DFT results

Task: estimate the r²SCAN+rVV10//rev-vdW-DF2 result for the reaction Sc(Me-amd)* → Sc* + Me-amd* on Al/Sc-terminated Al3Sc(111) (Me-amd: N,N'-dimethylacetamidinate) (remark: the same calculation in rev-vdW-DF2 missed its lab check).
Answer: activation barrier from the adsorbed reactant 2.05 eV

Task: estimate the PBEsol result for 4H hexagonal NaTaO3 (stress-free) (remark: not checked against measurements; the 4H hexagonal cell's phonons weren't tested).
Answer: energy relative to the perovskite phase 609.3 meV per formula unit

Task: estimate the r²SCAN+rVV10 result for the reaction Si-O + HCl → Si-Cl + H-O of one molecule with one Si-O bond in F-doped silicon oxide (SiOF) with 7 at.% F (amorphous Si36F8O68 model) (for cleavage of one 1.63 Å bond selected for a low transition-state energy, where the attacked Si has 4 O neighbors and the departing O has 2 Si neighbors, with an Si–O–Si angle of 132°) (remark: the glass is a bond-switching model; the highest of 2 saddles; rough, as the saddle's unstable mode wasn't resolved).
Answer: zero-point correction to the transition-state energy (relative to the free gas and the empty glass) 0.13 eV

Q: What does HSE06 give for Pb on Si's site in alpha-quartz SiO2 in P3221 (in its lowest form at each charge) (remark: not checked against measurements)?
A: The relaxation volume (charge 0) is 14.7 Å³, the slope of the formation energy with tensile biaxial strain in the (001) plane (charge 0) is -56 meV/%, the slope of the formation energy with tensile strain under uniaxial stress along [100] (charge 0, minimum over orientations) is -43 meV/% and the slope of the formation energy with tensile strain under uniaxial stress along [100] (charge 0, maximum over orientations) is 7 meV/%.